Simulation summary

the Ti2NbPd8(0 0 1) surface (space group C2/m, #12) (6.0 Å film) was studied in optB88-vdW, where its work function equals 4.11 eV.
The point defect Na_Sr in strontium dialuminate (SrAl4O7) (space group C2/c, #15) (1 in 4) was studied in N12, where its net spin moment of the cell equals 1 μB and its largest spin moment on one atom equals 0.467 μB.